Simulation summary

Pb (001)/Mo$_{2}$C (101) (ζ-Fe2N structure) interface
functional: r2SCAN+rVV10
work of separation W$_{sep}$: 1.75 J/m^2
adhesion energy W$_{ad}$ (capped at twice the metal's surface energy): 0.93 J/m^2
contact angle (CA): 0 degrees

I4$_{1}$/amd Sn (101) grown on P$\bar{3}$m1 AgScSe$_{2}$ (10$\bar{1}$0)
functional: r2SCAN+rVV10
remark: this method failed a lab check: work of separation
work of separation W$_{sep}$: 0.70 J/m^2

Sn(100) on BN(110) (zinc blende structure)
functional: r2SCAN+rVV10
remark: this method failed its lab check
work of separation W$_{sep}$: 0.39 J/m^2

P6/mmm VB$_{2}$ (10$\bar{1}$2) grown on P$\bar{6}$2m Pd$_{2}$Si (10$\bar{1}$0)
functional: r2SCAN+rVV10
work of separation W$_{sep}$: 3.49 J/m^2
minimum atom–atom distance between film and substrate: 2.19 angstrom
work function difference (VB$_{2}$ minus Pd$_{2}$Si): -0.81 eV

Cmce CoGe$_{2}$ (110) grown on I$\bar{4}$2d ZnSiAs$_{2}$ (101)
functional: r2SCAN+rVV10
remark: this method failed a lab check: work of separation
work of separation W$_{sep}$: 1.65 J/m^2

I41md NbP(001) on P63/mmc BaNiO3(11-20)
functional: r2SCAN+rVV10
remark: this method failed a lab check: work of separation
work of separation W$_{sep}$: 3.26 J/m^2

I4/mmm SrO$_{2}$ (001) grown on Ia$\bar{3}$ In$_{2}$O$_{3}$ (100)
functional: r2SCAN+rVV10
work of separation W$_{sep}$: 0.71 J/m^2
dipole-induced potential shift at the interface: -1.86 eV

Pbcn Mo$_{2}$C (010) grown on Ibam SiS$_{2}$ (010)
functional: r2SCAN+rVV10
remark: this method failed a lab check: work of separation
work of separation W$_{sep}$: 1.42 J/m^2

Pnma FeB (001) grown on P6$_{3}$/mmc CuAlO$_{2}$ (10$\bar{1}$0)
functional: r2SCAN+rVV10
remark: this method failed a lab check: work of separation
work of separation W$_{sep}$: 1.53 J/m^2

Pbcn W$_{2}$C (010) grown on Fm$\bar{3}$m Be$_{2}$C (111)
functional: r2SCAN+rVV10
remark: this method failed a lab check: work of separation
work of separation W$_{sep}$: 2.49 J/m^2

I4$_{1}$md NbP (001) grown on Pnma PdSi (101)
functional: r2SCAN+rVV10
remark: the work of separation and contact potential missed their lab checks
work of separation W$_{sep}$: 2.33 J/m^2
work function difference (NbP minus PdSi): -0.29 eV

Cu$_{3}$Au (111)/TiO$_{2}$ (110) (rutile structure) interface
functional: r2SCAN+rVV10
remark: this method failed a lab check: a work of adhesion's change between two substrates
work of separation W$_{sep}$: 0.75 J/m^2
adhesion energy W$_{ad}$ (capped at twice the metal's surface energy): 0.75 J/m^2
contact angle (CA): 123 degrees

I4$_{1}$md NbAs (001) grown on Ia$\bar{3}$ Ho$_{2}$O$_{3}$ (100)
functional: r2SCAN+rVV10
remark: this method failed a lab check: work of separation
work of separation W$_{sep}$: 0.69 J/m^2

P42/mnm MgF2(100) on P3121 GeO2(10-11)
functional: r2SCAN+rVV10
work of separation W$_{sep}$: 0.79 J/m^2
dipole-induced potential shift at the interface: 0.63 eV

P6/mmm TaB$_{2}$ (0001) grown on I4mm Pb$_{2}$ZrTiO$_{6}$ (100) [perovskite (110)]
functional: r2SCAN+rVV10
remark: this method failed a lab check: work of separation
work of separation W$_{sep}$: 2.69 J/m^2

I$\bar{4}$2d CdSnAs$_{2}$ (110) grown on Pmna PdP$_{2}$O$_{6}$ (010)
functional: r2SCAN+rVV10
work of separation W$_{sep}$: 0.92 J/m^2
minimum atom–atom distance between film and substrate: 2.24 angstrom
dipole-induced potential shift at the interface: -1.43 eV

R-3c Al6Ge5(10-11) on I-42d AgInTe2(110)
functional: r2SCAN+rVV10
work of separation W$_{sep}$: 0.54 J/m^2
dipole-induced potential shift at the interface: -0.08 eV

Ta (110)/LiTaO$_{3}$ (11$\bar{2}$0) (lithium niobate structure) interface
functional: r2SCAN+rVV10
remark: this method failed a lab check: a work of adhesion's change between two substrates
work of separation W$_{sep}$: 2.27 J/m^2
adhesion energy W$_{ad}$ (capped at twice the metal's surface energy): 2.27 J/m^2
contact angle (CA): 102 degrees

C2/c Ta$_{2}$O$_{5}$ (100) grown on P4$_{1}$2$_{1}$2 SiO$_{2}$ (101)
functional: r2SCAN+rVV10
work of separation W$_{sep}$: 2.17 J/m^2
dipole-induced potential shift at the interface: 0.31 eV

C2/c SrAl$_{4}$O$_{7}$ (001) grown on Fm$\bar{3}$m PbPo (110)
functional: r2SCAN+rVV10
work of separation W$_{sep}$: 0.69 J/m^2
dipole-induced potential shift at the interface: -0.18 eV

Ag(001) on C(0001) (graphite structure)
functional: r2SCAN+rVV10
remark: this method failed its lab check
work of separation W$_{sep}$: 0.51 J/m^2
adhesion energy W$_{ad}$ (capped at twice the metal's surface energy): 0.51 J/m^2
experiment: Ag on C (graphite): work of adhesion = 0.25 J/m² (1273 K, liquid metal, contact angle)

Fd$\bar{3}$m Si (111) grown on C2/c MgGeO$_{3}$ (11$\bar{1}$)
functional: r2SCAN+rVV10
work of separation W$_{sep}$: 1.90 J/m^2
dipole-induced potential shift at the interface: 0.24 eV

I$\bar{4}$2d CuBSe$_{2}$ (110) grown on Fd$\bar{3}$m C (110)
functional: r2SCAN+rVV10
work of separation W$_{sep}$: 1.17 J/m^2
dipole-induced potential shift at the interface: -0.71 eV

I$\bar{4}$ BAsO$_{4}$ (100) grown on I$\bar{4}$2d CdSiAs$_{2}$ (110)
functional: r2SCAN+rVV10
work of separation W$_{sep}$: 0.85 J/m^2
dipole-induced potential shift at the interface: 1.90 eV

I4$_{1}$md NbP (001) grown on P6$_{3}$/mmc BaAgSb (10$\bar{1}$0)
functional: r2SCAN+rVV10
remark: this method failed a lab check: work of separation
work of separation W$_{sep}$: 1.06 J/m^2

I4/mmm WSi2(001) on Cmmm Ta5B6(010)
functional: r2SCAN+rVV10
work of separation W$_{sep}$: 5.03 J/m^2
minimum atom–atom distance between film and substrate: 2.31 angstrom
work function difference (WSi$_{2}$ minus Ta$_{5}$B$_{6}$): 0.25 eV

F$\bar{4}$3m TbNiSb (110) grown on Fdd2 Ba$_{3}$P$_{4}$ (100)
functional: r2SCAN+rVV10
work of separation W$_{sep}$: 1.08 J/m^2
dipole-induced potential shift at the interface: 1.13 eV

P4/mmm TiAlN$_{2}$ (001) [rock salt (100)] grown on I4$_{1}$md NbP (001)
functional: r2SCAN+rVV10
remark: the work of separation and contact potential missed their lab checks
work of separation W$_{sep}$: 1.92 J/m^2
work function difference (TiAlN$_{2}$ minus NbP): -2.86 eV

Ia$\bar{3}$d Y$_{3}$Al$_{5}$O$_{12}$ (110) grown on R$\bar{3}$m NaHF$_{2}$ (01$\bar{1}$2)
functional: r2SCAN+rVV10
work of separation W$_{sep}$: 1.11 J/m^2
dipole-induced potential shift at the interface: 1.58 eV

I4$_{1}$md NbAs (001) grown on P6$_{4}$22 TaSi$_{2}$ (0001)
functional: r2SCAN+rVV10
remark: the work of separation and contact potential missed their lab checks
work of separation W$_{sep}$: 2.82 J/m^2
work function difference (NbAs minus TaSi$_{2}$): 0.19 eV

I4$_{1}$md TaP (001) grown on Pm$\bar{3}$m KTaO$_{3}$ (110)
functional: r2SCAN+rVV10
remark: this method failed a lab check: work of separation
work of separation W$_{sep}$: 0.74 J/m^2

C2/c Nb$_{2}$O$_{5}$ (111) grown on I$\bar{4}$2d SiO$_{2}$ (110)
functional: r2SCAN+rVV10
work of separation W$_{sep}$: 0.87 J/m^2
dipole-induced potential shift at the interface: -0.33 eV